Formula, Space group, Case, Method, Remark, Electron affinity [eV], measured
wurtzite AlP, P63mc, "(11-20) surface, 11.7 Å film", LDA, -, 3.94, -
(0 1 0) monoclinic Ge2STe surface, Cm, 6.0 Å slab, optB88-vdW, -, 4.43, -
SnGeO4, Cmmm, "(010) surface, 6.6 Å film", r2SCAN+rVV10, -, 6.43, -
(1 1 0) tetragonal Al2Sc3N5 surface, I4/mmm, 8.7 Å slab, optB88-vdW, -, 2.70, -
Bi2Sb2SeSTe4, -, ultrathin sheet, r2SCAN, doubtful, 3.97, -
monoclinic Ga8Se5S3, Cm, "ultrathin sheet, 1 monolayer", revPBE+D3, doubtful, 3.39, -
(0 0 1) gamma-TaNO surface, -, 19.2 Å slab, PBEsol, -, 4.45, -
PbHfO3, Pnma, "(001) surface, 11.6 Å film", LDA, -, 3.49, -
rhombohedral WSTe, R3m, "ultrathin sheet, 1 monolayer", LDA, doubtful, 3.33, -
Ga2BAs3, P3m1, "(11-20) surface, 3.9 Å film", HSE06, -, 3.49, -
(0 1 0) orthorhombic GeSiO4 surface, Cmmm, 12.4 Å slab, PBE, -, 5.55, -
(11-20) trigonal BiLaS3 surface, P3m1, 6.9 Å slab, LAK, -, 3.01, -
Ga4AlAs5, Cm, "(11-20) surface, 4.0 Å film", MS2, -, 3.65, -
(11-20) rhombohedral Zn3Mg2S3Se2 surface, R3m, 5.9 Å slab, PBEsol, -, 3.42, -
(11-20) trigonal ZnCdSSe surface, P3m1, 6.2 Å slab, PBE, -, 3.95, -
(10-10) trigonal LuF3 surface, P-3m1, 13.4 Å slab, PBE, -, 2.02, -
(0 1 0) monoclinic NbTaO5 surface, Cm, 7.7 Å slab, PBEsol, -, 4.06, -
(11-20) CuPt-ordered In2AsSb surface, R3m, 4.5 Å slab, PBEsol, -, 3.70, -
rhombohedral Bi2Te3, R-3m, "ultrathin sheet, 3-layer", vdW-DF-cx, -, 4.57, Bi2Te3 (R-3m): electron affinity = 5.2 eV
BN, -, "(10-10) film, about 9 Å thick", PBEsol, -, 2.71, -
rhombohedral Sb2Te3, R-3m, "ultrathin sheet, 2-layer", HSE06, -, 4.24, -
(11-20) trigonal Y2GdN3 surface, P-3m1, 3.4 Å slab, PBEsol, -, 1.87, -
Bi2Sb2Se3Te3, -, ultrathin sheet, LDA, -, 5.21, -
(0001) ilmenite TiNiO3 surface, -, 9.0 Å slab, r2SCAN, not the ground state, 6.31, -